{"formula": "silver mercury gallium selenide AgHg2GaSe4", "sg": "I-42m", "xc": "HSE06", "theoretical band gap [eV]": 0.59}
{"formula": "CuZn2InSe4", "sg": "I-42m", "xc": "r2SCAN+rVV10", "density [g/cm³]": 5.56, "energy above competing phases [meV/atom]": 5, "cohesive energy [eV/atom]": 3.28}
{"formula": "Ca5Si2N6", "sg": "C2/c", "case": "(112) face", "xc": "r2SCAN+rVV10", "surface energy [J/m²]": 1.40}
{"formula": "Sc-Hg-In compound Sc2Hg3In3", "sg": "Pmmm", "xc": "r2SCAN+rVV10", "density [g/cm³]": 10.01, "energy above competing phases [meV/atom]": 3, "cohesive energy [eV/atom]": 2.71, "states at Fermi level [per eV per atom]": 0.51}
{"formula": "HgMnTeO6", "sg": "P312", "case": "(0001) surface", "xc": "r2SCAN", "adsorption energy of whole H2 in r2SCAN [eV]": -0.11}
{"formula": "Zr-Co compound Zr3Co", "sg": "P-3m1", "case": "(10-13) face", "xc": "r2SCAN", "work function [eV]": 3.48}
{"formula": "LiVSi2O6 clinopyroxene", "sg": "C2/c", "case": "neutral O vacancy, in the oxygen-rich limit", "xc": "r2SCAN+U", "defect formation energy [eV]": 6.02}
{"formula": "BSe", "sg": "R-3m", "xc": "an optimally tuned hybrid (PBE-based, with a spin-orbit correction)", "theoretical excess of the least direct gap over the band gap, by the optimally tuned hybrid [eV]": 1.47}
{"formula": "Ba-Zn compound BaZn11", "sg": "I41/amd", "case": "(110) face", "xc": "r2SCAN", "surface energy [J/m²]": 1.00}
{"formula": "CsK2ScV2O8", "sg": "P-3m1", "xc": "r2SCAN", "density [g/cm³]": 3.59, "energy above competing phases [meV/atom]": -21, "cohesive energy [eV/atom]": 5.55}
{"formula": "SiTe", "sg": "R3m", "xc": "r2SCAN+rVV10", "theoretical band gap [eV]": 0.00, "experiment": "SiTe (amorphous): optical gap 1.24 eV (mobility edge to mobility edge transition, pump-probe reflectivity)"}
{"formula": "Ce-Cu-Zn compound Ce2Cu2Zn", "sg": "C2/m", "case": "(11-2) face", "xc": "r2SCAN", "surface energy [J/m²]": 1.10}
{"formula": "palladium boride Pd13B2", "sg": "P-1", "case": "H interstitial", "xc": "r2SCAN", "binding energy of one added H atom [eV]": 0.27, "volume that one added H atom takes up [Å³]": 4.0, "change of the cell's net moment with one H atom added [μB]": 0.00}
{"formula": "titanium zinc antimonide Ti5ZnSb2", "sg": "I4/mcm", "case": "(110) face, sites: 1", "xc": "RPA, on RPBE's structures", "adsorption energy of CO in the RPA [eV]": -3.26}
{"formula": "NaAg7Cr8Hf8S32", "sg": "Fmm2", "xc": "r2SCAN", "largest atomic moment [μB]": 2.79, "magnetisation [T]": 0.00, "lead of parallel spins over the best other order [meV per magnetic atom]": -8}
{"formula": "zirconium titanium telluride ZrTiTe3", "sg": "P21/m", "xc": "r2SCAN+rVV10", "remark": "the magnetic order is undecided", "largest atomic moment [μB]": 0.81, "magnetisation [T]": 0.00, "size of the spin polarisation at Fermi level [%]": 0.00, "lead of parallel spins over the best other order [meV per magnetic atom]": -3}